HSE06 hybrid DFT predicts that Ta5MoC5 in P1 (remark: doubtful: it includes the strain energy of another functional's geometry) has an enthalpy of mixing ΔH_mix from the C2/m end members Mo6C5 and Ta6C5 of -12.30 meV atom⁻¹.